First-principles data

formula & symmetry & method & cell volume per atom [Å^3/atom] \\
\hline
Ca₃Y & R-3m & r2SCAN meta-GGA & 40 \\
InGa3 & P63/mmc & r2SCAN meta-GGA & 20 \\
In₃SbTe₆ & P2₁/m & r2SCAN+rVV10 & 33 \\
TlW(PO₄)₂ & P-1 & r2SCAN+U & 15 \\
ordered LaPd₂In₀.₅Ga₁.₅ & P-4m2 & r2SCAN meta-GGA & 20 \\
Zr4CN & Imma & r2SCAN meta-GGA & 17 \\
RbLiHo2O4 & Cmcm & r2SCAN meta-GGA & 14 \\
BaYCuTe2S & Cmcm & r2SCAN+rVV10 & 28 \\